First-principles data

Crystal	Functional	Work of separation [J/m²]	Shortest distance across [Å]	Interface dipole [eV]
P42/mnm TiO2(110) on Cmc21 Si2N2O(110)	r²SCAN+rVV10	1.50	1.65	-1.02